Computed values

When ordered InP0.2As0.4Sb0.4 (Cm) (under biaxial strain of -3.6% in the (010) plane) is calculated with PET-OMat-S (machine-learned potential), the strain energy is 23.34 meV per atom and the average in-plane stress (σ_xx + σ_yy)/2 (tensile > 0) is -3.312 GPa.
We ran WC on AlMnBi2O6 (R3) and found that its N(E) within ~0.2 eV of E_F is 0.296 states/eV per atom, its spin polarization near the Fermi level is 100 % and its maximum spin magnetic moment on a single atom is 3.203 μB.
When ordered PbZr0.5Ti0.5O3 (Amm2) (at a pressure of 5 GPa) is calculated with SevenNet-0 (machine-learned potential), the volume is 13.6 Å³ per atom.
We ran optB88-vdW on Mg2Pt (Fm-3m) and found that its calculated E_gap is 0.00 eV.
We ran DFT-PBE on NbSeF2 (P4/mmm) (fixed NbSF2 cell) and found that its N(E) within ~0.2 eV of E_F is 0.508 states/eV per atom and its avg. Fermi velocity v_F is 4.824 10⁵ m/s.
We ran GFN1-xTB (tight binding) on ordered WS1.25Se0.75 (P3m1) and found that its calculated E_gap is 0.85 eV.
When AlBSb2 (R3m) (+1.5% biaxial strain in the (0001) plane) is calculated with DFT-PBEsol, the volume is 24.0 Å³ per atom.
When a two-dimensional (2D) nanosheet of BiSb3Se6 is calculated with DFT-PBE (remark: doubtful), the electron affinity is 3.97 eV.
We ran DFT-PBE on Pb3Ge13 (P3m1) (at a pressure of 2 GPa) and found that its volume is 26.2 Å³ per atom.
When ordered InTe0.5Se0.5 (Cm) is calculated with PBE+D3(BJ), the direction-averaged hole mass m_h (harmonic mean) is 0.198 m0.
We ran MACE-MPA-0 (machine-learned potential) on SnInRh2La (I4mm) and found that its bulk modulus B_0 is 65 GPa.
We ran DFT-PBE on CsCl-type AuCs (uniaxial strain ∥ [001]: -1.2%) and found that its calculated direct band gap is 1.754 eV.